* Ca2Au3ZnGa4 (space group P-4m2, no. 115): r2SCAN meta-GGA occupation n_4p per Ga atom 2.7, Ga 4p-band center vs. EF (occupied states) -3.04 eV
* Cs2Pb2TeS2 (space group C2/m): r2SCAN+rVV10 occupation n_5p per Cs atom 6.0, occupied Cs 5p band center relative to the valence band maximum -8.81 eV, occupation n_6s per Pb atom 1.9, occupied Pb 6s band center relative to the valence band maximum -7.51 eV, occupation n_6p per Pb atom 1.7, occupation n_5s per Te atom 1.8
* La2AlSn (space group P2_1/m, no. 11): r2SCAN meta-GGA occupation n_5s per Sn atom 1.3, Sn 5s-band center vs. EF (occupied states) -7.36 eV, occupation n_5p per Sn atom 2.9, Sn 5p-band center vs. EF (occupied states) -2.02 eV
* Mg5Ga2Sn (space group I4/mcm, no. 140): r2SCAN meta-GGA occupation n_5p per Sn atom 4.1, Sn 5p-band center vs. EF (occupied states) -2.72 eV
* C6H16Cl2N2O3 (space group P2_1, no. 4): r2SCAN+rVV10 occupation n_2p per C atom 2.7, occupied C 2p band center relative to the valence band maximum -4.67 eV, occupation n_1s per H atom 0.6, occupied H 1s band center relative to the valence band maximum -5.32 eV, occupation n_2p per O atom 4.7, occupied O 2p band center relative to the valence band maximum -3.46 eV
* orthorhombic WP: r2SCAN meta-GGA occupation n_5d per W atom 5.2, W 5d-band center vs. EF (occupied states) -3.67 eV, occupation n_3p per P atom 3.5, P 3p-band center vs. EF (occupied states) -5.29 eV
* LaRhSn (space group Pnma, no. 62): r2SCAN meta-GGA occupation n_5d per La atom 2.2, La 5d-band center vs. EF (occupied states) -2.52 eV, occupation n_4f per La atom 0.2, La 4f-band center vs. EF (occupied states) -1.93 eV, occupation n_4d per Rh atom 8.4, Rh 4d-band center vs. EF (occupied states) -2.51 eV
* Hf6FeAs2 (space group P-62m, no. 189): r2SCAN meta-GGA occupation n_5d per Hf atom 3.1, Hf 5d-band center vs. EF (occupied states) -2.07 eV, occupation n_3d per Fe atom 6.8, Fe 3d-band center vs. EF (occupied states) -2.17 eV, occupation n_4s per As atom 1.5, As 4s-band center vs. EF (occupied states) -12.04 eV
* Co4RhS8 (space group C2/m, no. 12): r2SCAN meta-GGA occupation n_3d per Co atom 7.6, Co 3d-band center vs. EF (occupied states) -1.91 eV, occupation n_4d per Rh atom 7.9, Rh 4d-band center vs. EF (occupied states) -3.02 eV, occupation n_3p per S atom 4.4, S 3p-band center vs. EF (occupied states) -3.90 eV
* BaAuTe2 (space group I-42d, no. 122): r2SCAN+rVV10 occupation n_5p per Ba atom 6.0, Ba 5p-band center vs. EF (occupied states) -13.84 eV, occupation n_5d per Au atom 9.7, Au 5d-band center vs. EF (occupied states) -4.62 eV, occupation n_5s per Te atom 1.9, Te 5s-band center vs. EF (occupied states) -11.26 eV
* La2RhCuAs2O2 (space group P-4m2, no. 115): r2SCAN meta-GGA occupation n_3d per Cu atom 9.7, Cu 3d-band center vs. EF (occupied states) -3.41 eV, occupation n_4s per As atom 1.6, As 4s-band center vs. EF (occupied states) -11.68 eV, occupation n_4p per As atom 3.7, As 4p-band center vs. EF (occupied states) -3.67 eV
* Ba2Pd4ZnSn3 (space group P-4m2): r2SCAN meta-GGA occupation n_5p per Ba atom 6.0, Ba 5p-band center vs. EF (occupied states) -13.47 eV, occupation n_4d per Pd atom 9.4, Pd 4d-band center vs. EF (occupied states) -3.06 eV, occupation n_3d per Zn atom 10, Zn 3d-band center vs. EF (occupied states) -7.25 eV
* Fr2PdAs2 (space group Cmcm): r2SCAN+rVV10 occupation n_4d per Pd atom 9.3, occupied Pd 4d band center relative to the valence band maximum -2.25 eV, occupation n_4s per As atom 1.7, occupied As 4s band center relative to the valence band maximum -10.30 eV, occupation n_4p per As atom 3.9, occupied As 4p band center relative to the valence band maximum -2.21 eV
* ScTa2O6 (space group P321, no. 150): r2SCAN meta-GGA occupation n_3d per Sc atom 1.2, Sc 3d-band center vs. EF (occupied states) -6.55 eV, occupation n_5d per Ta atom 2.5, Ta 5d-band center vs. EF (occupied states) -6.85 eV, occupation n_2p per O atom 4.9, O 2p-band center vs. EF (occupied states) -6.37 eV
* Sc6Ir5Al (space group Immm, no. 71): r2SCAN meta-GGA occupation n_3d per Sc atom 1.9, Sc 3d-band center vs. EF (occupied states) -2.87 eV, occupation n_5d per Ir atom 8.1, Ir 5d-band center vs. EF (occupied states) -3.14 eV, occupation n_3p per Al atom 2.5, Al 3p-band center vs. EF (occupied states) -2.88 eV
* P3Te2O12 (space group R-3, no. 148): r2SCAN meta-GGA occupation n_3p per P atom 1.0, occupied P 3p band center relative to the valence band maximum -6.29 eV, occupation n_5s per Te atom 1.5, occupied Te 5s band center relative to the valence band maximum -9.40 eV, occupation n_5p per Te atom 1.6, occupied Te 5p band center relative to the valence band maximum -7.41 eV
* TlCuHgCl5 (space group C2/c, no. 15): r2SCAN+U+rVV10 occupation n_6s per Tl atom 2.0, occupied Tl 6s band center relative to the valence band maximum -2.70 eV, occupation n_6p per Tl atom 0.8, occupation n_3d per Cu atom 9.3, occupied Cu 3d band center relative to the valence band maximum -3.50 eV, occupation n_5d per Hg atom 10
* InVO(PO4) (space group P-1): r2SCAN+U occupation n_5s per In atom 0.9, occupied In 5s band center relative to the valence band maximum -4.40 eV, occupation n_5p per In atom 0.9, occupied In 5p band center relative to the valence band maximum -4.00 eV, occupation n_3d per V atom 3.1, occupied V 3d band center relative to the valence band maximum -2.18 eV
* Na3Tl4AgI8 (space group R-3m): r2SCAN+rVV10 occupation n_6s per Tl atom 2.0, occupied Tl 6s band center relative to the valence band maximum -4.29 eV, occupation n_6p per Tl atom 1.0, occupation n_4d per Ag atom 9.9, occupied Ag 4d band center relative to the valence band maximum -2.73 eV, occupation n_5p per I atom 5.4
* SrCr3(P2O7)2 (space group P2_1/c, no. 14): r2SCAN+U occupation n_3d per Cr atom 4.4, occupied Cr 3d band center relative to the valence band maximum -1.96 eV, occupation n_3p per P atom 1.0, occupied P 3p band center relative to the valence band maximum -8.07 eV, occupation n_2p per O atom 4.9, occupied O 2p band center relative to the valence band maximum -5.96 eV
* HfMn6Sn6 (space group P6/mmm, no. 191): r2SCAN meta-GGA occupation n_5d per Hf atom 3.2, Hf 5d-band center vs. EF (occupied states) -2.01 eV, occupation n_3d per Mn atom 5.7, Mn 3d-band center vs. EF (occupied states) -2.72 eV, occupation n_5s per Sn atom 1.5, Sn 5s-band center vs. EF (occupied states) -7.78 eV
* PuHfF7 (space group P2_1, no. 4): r2SCAN+U occupation n_6d per Pu atom 0.8, occupied Pu 6d band center relative to the valence band maximum -6.17 eV, occupation n_5f per Pu atom 5.1, occupied Pu 5f band center relative to the valence band maximum -0.52 eV, occupation n_5d per Hf atom 1.4, occupied Hf 5d band center relative to the valence band maximum -6.67 eV
* RbCuHg2I6 (space group P1, no. 1): r2SCAN+rVV10 occupation n_4p per Rb atom 6.0, occupied Rb 4p band center relative to the valence band maximum -10.85 eV, occupation n_3d per Cu atom 9.8, occupied Cu 3d band center relative to the valence band maximum -0.97 eV, occupation n_5d per Hg atom 10, occupied Hg 5d band center relative to the valence band maximum -6.93 eV
* HgGeF5 (space group P-1, no. 2): r2SCAN+rVV10 occupation n_5d per Hg atom 9.9, occupied Hg 5d band center relative to the valence band maximum -4.43 eV, occupation n_4s per Ge atom 0.5, occupied Ge 4s band center relative to the valence band maximum -8.96 eV, occupation n_4p per Ge atom 0.7, occupied Ge 4p band center relative to the valence band maximum -5.96 eV
* TaCoAu (space group I4mm, no. 107): r2SCAN meta-GGA occupation n_5d per Ta atom 4.1, Ta 5d-band center vs. EF (occupied states) -3.07 eV, occupation n_3d per Co atom 7.8, Co 3d-band center vs. EF (occupied states) -2.15 eV, occupation n_5d per Au atom 9.5, Au 5d-band center vs. EF (occupied states) -5.77 eV
* NaInGe (space group F-43m, no. 216): r2SCAN meta-GGA occupation n_5s per In atom 1.2, In 5s-band center vs. EF (occupied states) -5.82 eV, occupation n_5p per In atom 1.9, In 5p-band center vs. EF (occupied states) -3.23 eV, occupation n_4s per Ge atom 1.4, Ge 4s-band center vs. EF (occupied states) -8.55 eV
* Mo2S3 (space group P21/m): r2SCAN meta-GGA occupation n_4d per Mo atom 5.2, Mo 4d-band center vs. EF (occupied states) -3.59 eV, occupation n_3p per S atom 4.3, S 3p-band center vs. EF (occupied states) -4.75 eV
* Y5NiSb2 (space group Pnma): r2SCAN+rVV10 occupation n_4d per Y atom 2.1, Y 4d-band center vs. EF (occupied states) -1.90 eV, occupation n_3d per Ni atom 8.8, Ni 3d-band center vs. EF (occupied states) -2.16 eV, occupation n_5s per Sb atom 1.5, Sb 5s-band center vs. EF (occupied states) -9.92 eV
* Sc4NiRu2Zn (space group R-3m): r2SCAN meta-GGA occupation n_3d per Zn atom 9.9, Zn 3d-band center vs. EF (occupied states) -7.45 eV
* Hf2Ni2InBi (space group I-42d, no. 122): r2SCAN meta-GGA occupation n_5d per Hf atom 3.0, occupied Hf 5d band center relative to the valence band maximum -2.18 eV, occupation n_3d per Ni atom 8.8, occupied Ni 3d band center relative to the valence band maximum -2.17 eV, occupation n_5s per In atom 1.2, occupied In 5s band center relative to the valence band maximum -6.09 eV
* PmPo (space group Fm-3m, no. 225): r2SCAN+rVV10 occupation n_5d per Pm atom 2.3, Pm 5d-band center vs. EF (occupied states) -3.00 eV, occupation n_6p per Po atom 4.4, Po 6p-band center vs. EF (occupied states) -4.23 eV
* Cs4PbF6 (space group R-3c, no. 167): r2SCAN meta-GGA occupation n_2p per F atom 5.8, occupied F 2p band center relative to the valence band maximum -2.13 eV